DFT results

Calculations on EtSH adsorbed on bare β-Si3N4(10-10) (coverage 0.76 per nm², intact) with r²SCAN+rVV10 yield an E_def(surface) of 0.46 eV, an E(adsorbate in adsorbed geometry) − E(relaxed free adsorbate) of 0.07 eV, an interaction energy between the distorted adsorbate and distorted surface of -2.36 eV and a nonlocal dispersion contribution to the adsorption energy of -0.27 eV.

Calculations on SiI3CH3* → CH3* + SiI3* on Si-terminated Mo5Si3(110) with optB88-vdW//rev-vdW-DF2 (remark: the same calculation in rev-vdW-DF2 missed its lab check; only an estimate, as no saddle converged) yield a transition-state energy relative to the adsorbed reactant of 0.49 eV and a transition-state energy relative to the gas-phase reactant of -0.43 eV.

Calculations on an O atom (bonded to 1 In and 3 Zn; 3.89 Å from the defect) at an O vacancy (charge 0; the missing O was bonded to 1 In, 1 Ga and 1 Zn; nearest metals Ga at 1.7 Å, Zn at 1.7 Å, In at 2.2 Å, In at 3.0 Å and Zn at 3.3 Å) in amorphous In-Ga-Zn oxide (In:Ga:Zn = 2:1:3) with r2SCAN (remark: not checked against measurements; a learned potential made the glass; with the core hole its sign may differ) yield an initial-state chemical shift of the O 1s binding energy from its mean in the defect-free film of 0.12 eV and an initial-state chemical shift of the O 1s XPS binding energy from the same atom's defect-free value of 0.06 eV.

With optB88-vdW//rev-vdW-DF2, we obtain for the reaction Rh(acac)(cod)* → Rh(cyclo[CH2CH2CHCHCH2CHCHCH])(acac)* + H* on Rh(211) precovered with 7.9 O per nm² (1.78 nm² cell, acac: acetylacetonate, cod: 1,5-cyclooctadiene) (remark: the same calculation in rev-vdW-DF2 missed its lab check on clean surfaces' barriers; the surface itself rearranges; the barrier may be too high, as the path starts above the reactants' lowest state) a transition-state energy relative to the adsorbed reactant of 1.17 eV.

With LAK on r²SCAN geometries, we obtain for an O atom (bonded to 1 In and 3 Zn; 3.04 Å from the defect) at interstitial H (charge +1; as a hydroxyl; nearest metals Zn at 2.2 Å, In at 2.5 Å, In at 2.7 Å, Zn at 2.8 Å and Zn at 2.9 Å) in amorphous In-Zn oxide (In:Zn = 1:2) (remark: such values missed their lab check; a learned potential made the glass) a ¹⁷O NMR quadrupolar coupling parameter C_Q of -2.08 MHz.

With ωB97X-D3(BJ), we obtain for SiCl2(OH)2 + H2O → SiCl(OH)3 + HCl (gas-phase protonolysis) a length of the new silicon–oxygen bond in the first reaction product of 1.62 Å, a Si-O Mayer BO (bond formed, product 1) of 1.29, a q_Hirshfeld(Si) in product 1 of 0.52 e, a r_H–Cl (new bond in product 2) of 1.28 Å and a MBO(H–Cl) for the new bond in the second product of 0.99.

Calculations on HF-mediated Ti–O bond scission in the TiO2 model cluster Ti(OH)3-OTi(OH)3 in water (4 further explicit waters, etchant at 1 mol/L, a path on which the metal first binds the new group) with LC-ωPBE-D3(BJ)/SMD//B3LYP-D4 (remark: this method missed its lab check; the change with temperature is unreliable; the metal has fewer neighbors than in many solids, so may react far more easily than its film; the metal may hold too few waters; ωB97M-V's barriers on metals are below measured ones; forms with a further bridge, which can be much lower, were left out) yield a lg(k/s⁻¹) per bond from Eyring theory at 80 °C and c(etchant) = 1 mol/L of 7.9.

Calculations on an intact Si–Si bond near the interface between SiO2 and relaxed Si0.25Ge0.75(001) (0.7 Å into the Si0.25Ge0.75 from interface 2, total charge 0, reaction: Si-Si + HF → Si-F + H-Si) with HISS + transition-state theory with a kT/h prefactor (remark: one path at one site in one model; not checked against measurements) yield a log10 kf (kf in s⁻¹, ZPE-corrected) at 125 °C of -10.0, a log10 kf (kf in s⁻¹, ZPE-corrected) at 400 °C of -0.4, a common logarithm of the zero-point-corrected back-reaction rate in s⁻¹ at 125 °C of -11.2 and a common logarithm of the zero-point-corrected back-reaction rate in s⁻¹ at 400 °C of -1.1.

With r2SCAN, we obtain for a Ga atom (with a share of the trapped electrons; neighbours O at 1.87, 1.92 and 1.96 Å; nearest metal In at 3.07 Å; 1.59 Å from the defect) at an O vacancy (charge 0; the missing O was bonded to 2 In and 2 Ga; nearest metals Ga at 1.6 Å, In at 2.0 Å, In at 2.2 Å, Ga at 2.2 Å and Zn at 3.5 Å) in amorphous multicomponent oxide with In, Ga and Zn cations in a mole ratio of 2:3:1 (remark: not checked against measurements; a learned potential made the glass; with the core hole its sign may differ) an initial-state chemical shift of the Ga 1s binding energy from its mean in the defect-free film of 0.67 eV and an initial-state chemical shift of the Ga 1s XPS binding energy from the same atom's defect-free value of 0.13 eV.

With r2SCAN, we obtain for substitutional Mo on the Al site (Mo_Al) in 2H-AlN (net spin 2 μB at charge +1 and 1 μB at charge 0) (remark: the spin is unsure; such values missed their lab check) a spectral width of the emission at T = 0 K (e⁻ capture, initial q = +1) of 0.46 eV and an emission bandwidth at 0 K for hole capture by a center of charge 0 of 0.47 eV.

With transition-state theory on r²SCAN+rVV10, we obtain for a single silver adatom on bare WC(0001) ending in W (remark: this method missed its lab check on barriers; only a scale, as the barrier is under 3 kT) a Γ_hop per path in the easiest direction at 400 °C of 8.9e+10 s⁻¹.

Calculations on the etch step (*O)3SiF + HF(g) + H2O(g) → (*O)2SiF2 + *OH + H2O(g) (HF breaking the Si-O back bond, with H2O as the proton's relay; biaxially strained by +4%) on α-cristobalite SiO2(101) with 4.9 single silanols per nm² (1.76 nm² cell) with transition-state theory on rev-vdW-DF2//r²SCAN+rVV10 (remark: r2SCAN+rVV10 missed its lab check on barriers) yield a log10(k/s⁻¹) from the adsorbed state at 25 °C of -6.6, a log10(k/s⁻¹) from the adsorbed state at 250 °C of 1.2 and a log10(k/s⁻¹) from the adsorbed state at 600 °C of 5.3.

With r2SCAN, we obtain for the Cl–N complex (Cl_Se–N_Se) in zinc-blende ZnSe (charge 0, Cs symmetry, atom: the defect's N, with 4 Zn as neighbours) an Einstein wavenumber ν̃_E in the stiffest direction with the remaining atoms held fixed of 568 cm-1, an Einstein wavenumber along the intermediate principal axis (all other atoms fixed) of 523 cm-1 and an Einstein wavenumber along the softest principal axis (all other atoms fixed) of 492 cm-1.

Calculations on an O vacancy near the amorphous Al2O3/β-Ga2O3(-201) interface (3.3 Å into the β-Ga2O3 from interface 1, at a site bonded to 3 Ga) with HISS (remark: one site in one model; a metastable level in HSE06; the same calculation in HSE06 missed its lab check) yield a (+2/+1) defect level above EV of β-Ga2O3 of 3.91 eV and a (+1/0) defect level above EV of β-Ga2O3 of 3.60 eV.

With optB88-vdW on rev-vdW-DF2 geometries, we obtain for an ordered monolayer of the phosphonic acid C10H6F17O3P (R-PO(OH)2 → RPO3H* + H*, R = 1H,1H,2H,2H-perfluorodecyl, H* on a surface anion) on adsorbate-free rutile-type GeO2(110) (2.8 molecules per nm², 1 per cell) (remark: this kind of calculation missed its lab check; sensitive to the slab's thickness; such changes were mostly too negative) a vacuum level shift ΔE_vac on coating, excluding band bending of -0.92 eV.

With r²SCAN ΔSCF on r²SCAN+rVV10 geometries, we obtain for a Ti atom (in C9H21O3Ti; bonded to 3 O, and to Si of the surface) of the adsorbed product of the step Si-H* + Ti(OiPr)4 → Si-Ti(OiPr)3* + iPrOH on (2×1)-reconstructed Si0.5Ge0.5(100) with each dimer atom capped by a single H (coverage 0.82 per nm²) (remark: its lab check passed, but had no case like this; one random arrangement of the alloy; its calibration, in a metal, may not carry over; the product may have lower forms; less sure, as electrons probably drifted into a level that the hole pulls down; less sure for a transition metal in a compound) a Ti 2p3/2 BE (vs. E_vac of the adsorbate-free surface, one-point calibration to experiment) of 460.99 eV.

With rev-vdW-DF2//r²SCAN+rVV10, we obtain for the reaction W(CO)6 → W(CO)5* + CO* (dissociative adsorption) on uncovered TiN(100) surface (1.16 nm² cell) (remark: not checked against measurements; its electronic state is in doubt) an E_ads of the unreacted molecule (negative = bound) of -1.13 eV and a reaction energy with the separated reactants as the zero of energy, to the product of -1.87 eV.

Calculations on a gain peak (mostly the umbrella of CH3 bonded to Al; the lower in wavenumber of 2 such) in the infrared difference spectrum (after less before, reacting groups only, field normal to the surface, 20 cm-1 line width) of the step O-SiMe3* + Al2Me6 → O-Al2Me5* + SiMe4 (earlier: SiMe3(NMe2) binds at O-H and loses NMe2 as HNMe2) on α-Al2O3(0001) (hydroxylated, bridging OH: 15.3 nm⁻²) (1.4 nm² cell) with r²SCAN+rVV10 (remark: such values missed their lab check in r2SCAN+rVV10; the product may have lower forms) yield a ν̃_harm of 1210 cm-1.

With rev-vdW-DF2, we obtain for the reaction SiN(CH3)2* + H* → HN(CH3)2* + Si* on Ni/Si-terminated NiSi(010) (axes b < a < c) (remark: the saddle is only one stage's, and another may be higher; DFT didn't follow the whole path) a N–Si distance in the transition state, breaking bond of 1.84 Å, a TS N···H distance (bond formation) of 1.65 Å, an imaginary frequency of the transition state (magnitude, rigid slab) of 553 cm-1, a net charge on the adsorbate at the saddle point (Bader partitioning) of 0.21 e and a zero-point energy contribution to the forward activation barrier of -0.09 eV.

Calculations on Al(CH3CH(CH2)CH3)F(ad) dissociation to AlF(ad) + CH3CH(CH2)CH3(ad) over Ni2Al3(10-11) with Al termination with harmonic transition-state theory on rev-vdW-DF2 (remark: this method missed its lab check on barriers) yield a log₁₀ of the forward rate constant kf (s⁻¹) at 200 °C of 5.4, a log₁₀ of the forward rate constant kf (s⁻¹) at 300 °C of 6.6, a log₁₀ of the forward rate constant kf (s⁻¹) at 400 °C of 7.5 and a log10 of the backward rate constant in site⁻¹ s⁻¹ at 300 °C and unit coverages of 3.2.

With HSE06-D3//r²SCAN+rVV10, we obtain for N* on a-Ta2O5, OH density 4.7 nm⁻² (coverage 0.79 per nm²) (remark: not checked against measurements; one small patch, and a learned potential made the glass; the surface is metastable, as it has a lower form; a bond of the surface opens) an adsorption energy E_ads (negative = exothermic) of -1.60 eV and a ΔE_ads relative to ½ N2(g) of 3.31 eV.

With r²SCAN+rVV10//rev-vdW-DF2, we obtain for the reaction TiCpCl3* → Ti(cyclo[CCHCHCHCH])Cl3* + H* on Al-terminated Al3Ti(110) precovered with 7.1 CH3 per nm² (1.4 nm² cell) (remark: the same calculation in rev-vdW-DF2 missed its lab check on clean surfaces' barriers; the layer has a lower arrangement that the search missed; the search may have missed a lower arrangement of the layer; the layer is metastable; it binds differently on the clean surface) a change in transition-state energy from the clean surface, with both energies relative to the gas of 1.72 eV.

With harmonic transition-state theory on optB88-vdW//rev-vdW-DF2, we obtain for the reaction CHNH* → HCN* + H* on Al-terminated NiAl(100) (remark: the same calculation in rev-vdW-DF2 missed its lab check on barriers) a log₁₀ of the forward rate constant kf (s⁻¹) at 200 °C of -6.3, a log₁₀ of the forward rate constant kf (s⁻¹) at 300 °C of -2.8, a log₁₀ of the forward rate constant kf (s⁻¹) at 400 °C of -0.3 and a log10 of the backward rate constant in site⁻¹ s⁻¹ at 300 °C and unit coverages of -1.7.

Calculations on the aqueous cleavage of the Si-N bond of Si(CH3)3-NHSiH3 (a cluster model of SiCN) by two HF (3 further explicit waters, etchant at 1 mol/L, its parts already together, associative path) with ωB97M-V/C-PCM//B3LYP-D4 (remark: this method missed its lab check; ωB97M-V's Si-N barriers are far below those from measured etch rates) yield a Gibbs energy of activation at 25 °C taken as the largest increase from the reactants or any preceding minimum of 38.8 kJ mol⁻¹ and a base-10 logarithm of the per-bond Eyring rate in s⁻¹ at 25 °C and a pre-associated etchant concentration of 1 mol L⁻¹ of 6.0.

Calculations on the transition state of phosphorus in-diffusion at the silicon-terminated CoSi2(111) surface (2.0 P atoms/nm², between its most stable site up to 2.58 Å deep and that 2.58 to 5.16 Å deep) with rev-vdW-DF2 (remark: a whole plane shifted sideways, so it may depend on the slab's size; the saddle leads to a state with a displaced host atom) yield a P z-coordinate relative to the top atoms of the clean slab (positive towards vacuum) of -3.36 Å, a P–Co nearest-neighbour distance of 2.08 Å, a P–Si nearest-neighbour distance of 2.09 Å and a Bader charge on P of -1.17 e.

Calculations on the Nb–Sc complex (Nb_Zr–Sc_Zr) in monoclinic ZrO2 (charge -1, spin 1/2, about C1 symmetry, nucleus: Sc with 7 O at 2.07 to 2.32 Å, part of the defect, 3.87 Å from the atom with the most spin) with HSE06 (remark: transition-metal guests' couplings missed their lab check) yield a ⁴⁵Sc HFC principal component Aii (smallest by absolute value) of 3.01 MHz, a principal ⁴⁵Sc hyperfine coupling constant (second largest in magnitude) of 3.28 MHz, a largest-magnitude principal ⁴⁵Sc HFCC of 5.31 MHz and a ⁴⁵Sc hyperfine A_iso (core-polarization term) of -0.70 MHz.

Calculations on an isolated Hf adatom at the A step of stepped Re(0001) (square microfacet) with r²SCAN+rVV10 yield a step attachment energy at the ascending step edge, relative to the terrace (negative if bound to the step) of -1.215 eV.

With HSE06, we obtain for substitutional Co on the Sn site (Co_Sn) in cassiterite (SnO2) (charge +1, spin 1, about C2v symmetry, nucleus: Sn with 6 O at 2.05 to 2.11 Å, 3.7 Å from the atom with the most spin, mean of 4 alike) (remark: the ground state is unsure; the isotropic part lacks core polarization) an isotropic component of the tin-119 hyperfine tensor of -9.84 MHz and an axial component b of the tin-119 hyperfine tensor (A∥ = A_iso + 2b) of -0.23 MHz.

Calculations on Al on Si's site in a stack of amorphous HfO2 and amorphous SiO2 between TiN(001) electrodes with 1.7 more O per nm² (9.9 Å from the electrode's outer plane at interface 2 (with the amorphous SiO2) and 0.9 Å from the boundary between the oxides, in the amorphous SiO2, at a site bonded to 4 O, 8.6×10¹³ per cm²) with LAK (remark: one site in one model) yield a stable charge state for EF at the electrode Fermi level of -1 e, a number of electrons transferred from the defect to the electrode (Bader) of -0.40 and a QTAIM atomic charge of Al of 2.60 e.

With r²SCAN-D4//ωB97X-D3(BJ), we obtain for the gas-phase protolysis Zr(NH2)2Cl2 + NH3 → Zr(NH2)3Cl + HCl (remark: the same calculation in ωB97M-V missed its lab check on transition metals' reaction enthalpies) a molar reaction enthalpy ΔrH at T = 298 K of 98.0 kJ mol⁻¹.

With rev-vdW-DF2, we obtain for the band of the antisymmetric Pt-C stretch of CH3 bonded to Pt (mixed with the skeletal bend at CH bonded to two C and Pt; 3 modes per cell) at the reacting site after the step Pt(MeCp)Me3 → C9H15Pt* + H* (Pt(MeCp)Me3 dissociates at a C-H bond of the ring's methyl) on Ru(0001) + 1/4 ML O (hcp hollows, 2×2) (1.0 nm² cell) (remark: the product may have lower forms) a mean bond length ⟨r⟩ of the stretching bonds of 2.065 Å.

Calculations on Al-vacancy defect near the interface between Al2O3 and Al0.25Ga0.75N(0001) (4.1 Å into the Al0.25Ga0.75N from interface 2, the N face, (000-1), of Al0.25Ga0.75N against Al2O3, at a site bonded to 4 N) with HISS (remark: one site in one model; the defect moves or rebonds away from this site; a broken-symmetry spin state; the same calculation in HSE06 missed its lab check) yield an effective electron correlation energy, U_eff, of the defect in charge state +2 of -0.62 eV and an effective electron correlation energy, U_eff, of the defect in charge state +1 of 0.68 eV.